With PBEsol, we obtain for a neutral Rh interstitial in RuRhAl12 [Amm2] (28-atom cell, from the pure elements) a formation energy of -1.01 eV.
Calculations on a V_N× center (site 4 of 8) in SnSi₅N₈ [Pm, no. 6] (28-atom cell, chemical potentials of the pure elements) with PBEsol yield a formation energy of 1.64 eV.
With LDA, we obtain for a V_Mg× center (site 1 of 2) in Mg₂Cd₃ZnSe₆ [Cm, no. 8] (36-atom cell, chemical potentials of the pure elements) (remark: doubtful: it includes the strain energy of another functional's geometry) a formation energy of 5.08 eV.
With r2SCAN+D3(BJ)-ATM, we obtain for a V_Au× center in NaAuO₂ [Cmcm, no. 63] (48-atom cell, chemical potentials of the pure elements) a formation energy of 3.60 eV.
Calculations on a neutral Sn interstitial in Pb5SnS6 [C2/m] (36-atom cell, from the pure elements) with PBEsol yield a formation energy of 2.40 eV.
Calculations on a neutral Sn vacancy (site 1 of 2) in Sn4BiTe5 [R-3m] (30-atom cell, from the pure elements) with HSE06 (remark: doubtful: it includes the strain energy of another functional's geometry) yield a formation energy of -0.98 eV.
With r2SCAN, we obtain for a neutral S vacancy in AgAsS [Pnma] (48-atom cell, from the pure elements) a formation energy of 1.01 eV.
Calculations on a V_S× center (next to 1 Cd and 3 Zn) in CdZn₂S₂Te [P3m1, no. 156] (24-atom cell, chemical potentials of the pure elements) with r2SCAN yield a formation energy of 3.37 eV.
With TM, we obtain for an Ir_Ta× center in LaTa₂Ir₂ [I4/mmm, no. 139] (25-atom cell, chemical potentials of the pure elements) (remark: doubtful: it includes the strain energy of another functional's geometry) a formation energy of 0.85 eV.
Calculations on an Al_Ti× center in ScTi₂Al₄ [I4/mmm, no. 139] (28-atom cell, chemical potentials of the pure elements) with HSE06 (remark: doubtful: it includes the strain energy of another functional's geometry) yield a formation energy of 0.44 eV.
With rMS-RPBEl, we obtain for a Zr_Nb× center in Zr₃Nb₂Ge₃ [P6₃/mcm, no. 193] (32-atom cell, chemical potentials of the pure elements) (remark: doubtful: it includes the strain energy of another functional's geometry) a formation energy of -0.30 eV.
Calculations on a Pt_Ge× center in ScPtGe [Pnma, no. 62] (24-atom cell, chemical potentials of the pure elements) with HSE06 (remark: doubtful: it includes the strain energy of another functional's geometry) yield a formation energy of 0.67 eV.